| Compound | System | Functional | Remark | Core-level C 1s binding-energy shift (relative to C bonded to 3 H and C in gaseous Hf(NEt2)4) [eV] | Initial-state part of the C 1s shift (relative to C bonded to 3 H and C in gaseous Hf(NEt2)4) [eV] | Final-state (screening) part of the C 1s shift (relative to C bonded to 3 H and C in gaseous Hf(NEt2)4) [eV] |
|---|---|---|---|---|---|---|
| (101)-oriented α-cristobalite SiO₂ with a single-silanol surface concentration of 4.9 × 10¹⁴ cm⁻² | C atom (in C12H29HfN3; bonded to 3 H and C; one of 6 alike) of the adsorbed product of the step O-Hf(NEt2)3* + H → O-Hf(NEt2)2(NEtCHMe)* + H2 (earlier: Hf(NEt2)4 binds at O-H and loses NEt2 as HNEt2), surface concentration Γ = 0.61 nm⁻² | r2SCAN ΔSCF on r2SCAN+rVV10 geometries | not checked against measurements; the product may have lower forms | -0.06 | 0.54 | -0.60 |